Simulation summary

CoMn3B2 [Fmm2, #42] was studied in MACE-MPA-0 (machine-learned potential), where its ΔE_f equals -0.40 eV atom⁻¹.
PbHgSSe [Pmm2, #25] was studied in AM05 (remark: doubtful: it includes the strain energy of another functional's geometry), where its ΔE_f equals -0.21 eV atom⁻¹.
Cu2TaNbS6 [Pmc2_1, #26] was studied in PET-OMAD-S (machine-learned potential), where its ΔE_f equals -0.81 eV atom⁻¹.
Within r²SCAN, HfVNb2Si8 [Imm2, #44] (remark: doubtful: it includes the strain energy of another functional's geometry) is found to have a ΔE_f of -0.38 eV atom⁻¹.
TiIrRu2Si4 [Pm] was studied in SevenNet-l3i5 (machine-learned potential), where its ΔE_f equals -0.61 eV atom⁻¹.
Within GGA-PBE, Ba2CdB6O12 [R-3] (remark: doubtful: it includes the strain energy of another functional's geometry) is found to have a ΔE_f of -2.56 eV atom⁻¹.
Cd5SSe4 [R3m, #160] was studied in rSCAN, where its ΔE_f equals -0.75 eV atom⁻¹.
Within LDA, BiGaO3 [I4/mcm] (remark: doubtful: it includes the strain energy of another functional's geometry) is found to have a ΔE_f of -1.74 eV atom⁻¹.
ZrSiO4 [Cmmm] was studied in LAK (remark: doubtful: it includes the strain energy of another functional's geometry), where its ΔE_f equals -3.09 eV atom⁻¹. In the lab, ZrSiO4 (zircon, I41/amd) shows a formation enthalpy of -2033.4 kJ/mol (298 K).
InB2AlN4 [P-4m2, #115] was studied in LDA, where its ΔE_f equals -0.83 eV atom⁻¹.
Within PET-OMat-S (machine-learned potential), Hf6C5N [C2/m, #12] is found to have a ΔE_f of -1.19 eV atom⁻¹.
Within LAK, TaW6Mo [R-3m, #166] is found to have a ΔE_f of -0.05 eV atom⁻¹.
SnHfGe2 [R3m, #160] was studied in GGA-PBEsol, where its ΔE_f equals 0.29 eV atom⁻¹.
Fe3Co3Pt2 [Pmmm, #47] was studied in optB88-vdW, where its ΔE_f equals -0.10 eV atom⁻¹.
MgZnO2 [R3m, #160] was studied in revPBE, where its ΔE_f equals -1.96 eV atom⁻¹.
Within rVV10, AlB2P3 [Amm2, #38] is found to have a ΔE_f of 0.05 eV atom⁻¹.